SCAN run on TaSeS (R-3m) finished: electronic density of states near the Fermi level (within about 0.2 eV) = 0.542 states/eV per atom
TM run on V4WC4N (R-3m), on the lattice of Ti4WC4N finished: electronic density of states near the Fermi level (within about 0.2 eV) = 0.583 states/eV per atom
PBEsol+SOC run on V3Se4Te2 (P-6m2) finished: electronic density of states near the Fermi level (within about 0.2 eV) = 0.597 states/eV per atom, largest atomic spin magnetic moment = 0.874 μB, largest orbital moment magnitude on any atom = 0.022 μB
LDA run on Fe3C (P6322), -2.25% biaxial strain in the (0001) plane finished: electronic density of states near the Fermi level (within about 0.2 eV) = 0.847 states/eV per atom, spin polarisation in the vicinity of the Fermi level = -32.08 %, largest atomic spin magnetic moment = 1.730 μB
PBEsol run on Y2C electride finished: electronic density of states near the Fermi level (within about 0.2 eV) = 0.932 states/eV per atom, average Fermi velocity = 2.296 10⁵ m/s
HSE06 run on Pd2Ag (I4/mmm) finished: electronic density of states near the Fermi level (within about 0.2 eV) = 0.372 states/eV per atom, average Fermi velocity = 8.708 10⁵ m/s
r2SCAN+D3(BJ) run on PdO2F5 (P1), at 1 GPa finished: electronic density of states near the Fermi level (within about 0.2 eV) = 0.678 states/eV per atom
PBEsol run on CeAu2Si2 (I4/mmm) (remark: doubtful) finished: electronic density of states near the Fermi level (within about 0.2 eV) = 1.675 states/eV per atom
r2SCAN run on MnRu3Co (I4mm), on the lattice of MnFe3Co finished: electronic density of states near the Fermi level (within about 0.2 eV) = 0.822 states/eV per atom, spin polarisation in the vicinity of the Fermi level = -11.21 %, largest atomic spin magnetic moment = 2.890 μB
HSE06 run on IrNiGe2Si2 (R-3m) finished: electronic density of states near the Fermi level (within about 0.2 eV) = 0.204 states/eV per atom
HSE12 run on Ag2NiSn (P4/nmm) (remark: doubtful: it relaxed to a cell whose proportions differ from the given one's by over 8%) finished: electronic density of states near the Fermi level (within about 0.2 eV) = 0.245 states/eV per atom
r2SCAN run on Co4Pt5Ni (P2/m) finished: electronic density of states near the Fermi level (within about 0.2 eV) = 0.755 states/eV per atom, spin polarisation in the vicinity of the Fermi level = -59.35 %, largest atomic spin magnetic moment = 2.125 μB
r2SCAN run on IrCoAl2 (P4/mmm), +3% biaxial strain in the (001) plane finished: electronic density of states near the Fermi level (within about 0.2 eV) = 0.216 states/eV per atom, average Fermi velocity = 6.311 10⁵ m/s, spin polarisation in the vicinity of the Fermi level = 27.39 %, largest atomic spin magnetic moment = 0.682 μB, average of the two in-plane principal stresses (tension taken as positive) = 11.28 GPa
PBEsol run on Hf2NbMo3 (R-3m) finished: electronic density of states near the Fermi level (within about 0.2 eV) = 0.595 states/eV per atom, Voigt–Reuss–Hill shear modulus = 69.17 GPa, E_VRH = 185.6 GPa, elastic tensor component C11 = 298.3 GPa, elastic tensor component C12 = 156.0 GPa, elastic tensor component C13 = 139.8 GPa
vdW-DF run on In5N4P (R3m) finished: electronic density of states near the Fermi level (within about 0.2 eV) = 0.067 states/eV per atom
r2SCAN run on TiMnSe8 (P422) finished: electronic density of states near the Fermi level (within about 0.2 eV) = 0.178 states/eV per atom
LDA run on HfZr3N4 (C2/m), +0.75% uniaxial strain along [100] finished: electronic density of states near the Fermi level (within about 0.2 eV) = 0.315 states/eV per atom
optB86b-vdW run on Au4CuGa (Cmmm) finished: electronic density of states near the Fermi level (within about 0.2 eV) = 0.330 states/eV per atom
rev-vdW-DF2 run on GaAlNBi (Pmn21), +1.2% biaxial strain in the (010) plane finished: electronic density of states near the Fermi level (within about 0.2 eV) = 0.311 states/eV per atom, total energy per atom referenced to zero strain = 2.331 meV atom⁻¹, average of the two in-plane principal stresses (tension taken as positive) = 1.683 GPa
LDA run on Pt4Cd3Al (I4/mmm) finished: electronic density of states near the Fermi level (within about 0.2 eV) = 0.214 states/eV per atom
WC run on Fe9Pt (P-6m2), on the lattice of Ru9Pt finished: electronic density of states near the Fermi level (within about 0.2 eV) = 1.446 states/eV per atom, spin polarisation in the vicinity of the Fermi level = -75.00 %, largest atomic spin magnetic moment = 2.804 μB
rSCAN run on HgPd2Ag (Fm-3m) finished: electronic density of states near the Fermi level (within about 0.2 eV) = 0.258 states/eV per atom, average Fermi velocity = 8.327 10⁵ m/s
SG4 run on Sc4PtNi2Al (R-3m) finished: electronic density of states near the Fermi level (within about 0.2 eV) = 0.690 states/eV per atom
HSE06 run on Fe3Pt2Ni (C2/m), at 6 GPa finished: electronic density of states near the Fermi level (within about 0.2 eV) = 0.415 states/eV per atom, spin polarisation in the vicinity of the Fermi level = -44.42 %, largest atomic spin magnetic moment = 3.426 μB